Simulation summary

Q: What does HSE06 ΔSCF on r²SCAN+rVV10 geometries give for an S atom (in a molecule with no bond to the surface; bonded to 3 O and C) of intact adsorbed MeSO3H on amorphous SiO2 with 4.1 OH per nm² (coverage 0.69 per nm²) (remark: not checked against measurements; one small patch, and a learned potential made the glass; the surface is metastable, as it has a lower form)?
A: The S 2p3/2 XPS chemical shift vs. gas-phase CH3SO3H (S bonded to 3 O and C) is -0.57 eV.